## polar orthorhombic Hf0.5Zr0.5O2 (space group Pca2_1) with 6.25% of the cations replaced by Al and 6.25% by Ta, (001) film at -2% biaxial strain, one quasi-random Hf14Zr14Al2Ta2O64 cell, single domain, axis 1 the long one and 3 along the polarization as counted from fluorite
GGA-PBEsol results
remark: not checked against measurements
C11: 423 GPa
C22: 386 GPa
C33: 393 GPa
C23: 148 GPa
C13: 131 GPa
C12: 184 GPa

## tetragonal (P42/nmc) ZrO2 with Zn on 3.12% of the cation sites and compensating vacancies on 1.56% of the O sites, clamped to the polar phase's (111) plane at +2% biaxial strain, in its own lowest orientation, one quasi-random Zr31ZnO63 cell
r²SCAN+rVV10 results
remark: the tetragonal cell is distorted, and is tetragonal only on average
⟨Z*⟩ of Zn: 2.32 e
⟨Z*⟩ of Zr: 5.36 e
⟨Z*⟩ of O: -2.67 e

## gaseous ZrCl3, name: zirconium trichloride
ωB97M-V//ωB97X-D3(BJ) results
remark: a ground state's spin is unsure
anion relaxation energy (E_relaxed − E_neutral geometry): -0.09 eV

## am-InGaZnO4, O atom (bonded to 2 In and 1 Zn; 3.11 Å from the defect) at interstitial H (charge +1; as a hydroxyl; nearest metals Zn at 2.4 Å, Zn at 2.5 Å, Zn at 2.5 Å, In at 2.7 Å and Ga at 2.9 Å)
LAK on r²SCAN geometries results
remark: such values missed their lab check; a learned potential made the glass
¹⁷O C_Q: 4.67 MHz

## amorphous TiO2 with 4.1 OH/nm², reaction Hf(MeCp)2Me2 → Hf(MeCp)2Me* + Me* (Hf(MeCp)2Me2 = dimethylbis(methylcyclopentadienyl)hafnium), 1.46 nm² cell
HSE06-D3(BJ)//r²SCAN+rVV10 results
remark: r2SCAN+rVV10 missed its lab check on barriers; a lower path may exist; one patch of a glass that a learned potential made; the saddle may be that of another motion
barrier height measured from the adsorbed state: 0.82 eV
energy of the transition state with respect to the separated reactants: -0.70 eV
largest barrier from any local minimum along the path: 1.01 eV

## amorphous indium gallium zinc oxide with an atomic ratio of In:Ga:Zn = 4:2:3, Zn atom (bonded to 5 O at 1.93 to 2.48 Å), defect-free, quenched sample 5
HSE06 on r²SCAN geometries results
remark: such values missed their lab check; a learned potential made the glass
C_Q (e²qQ/h) of ⁶⁷Zn: -18.4 MHz

## gas-phase reaction B(NMe2)2(OiPr) → B(NMe2)(OiPr) + NMe2
PBE0-D3(BJ) results
R(B-N_LG) in the reactant, LG = leaving group: 1.433 Å
overall Wiberg-Mayer bond order between the leaving ligand and the rest of the complex: 1.11
relaxed force constant (1/compliance constant) of the scissile bond: 530 N/m
atoms-in-molecules (AIM) charge on the leaving ligand in the reactant: -0.75 e
electronic dissociation energy to unrelaxed fragments: 473 kJ/mol

## TaAl3 (No. 139), 0.2 at.% excess Al, D022 structure
PBEsol + transition-state theory with r²SCAN vibrations results
remark: the same calculation in r2SCAN missed its lab check on diffusion in compounds; a lower path may exist
E_a of the formula-unit net-transport diffusivity (not tracer) at 300 °C, ⊥ c: 4.19 eV
log10 of the mass-transport (not tracer) diffusion coefficient of whole formula units in cm²/s at 100 °C in the basal plane: -57.5
log10 of the mass-transport (not tracer) diffusion coefficient of whole formula units in cm²/s at 300 °C in the basal plane: -37.8
log10 of the mass-transport (not tracer) diffusion coefficient of whole formula units in cm²/s at 400 °C in the basal plane: -32.3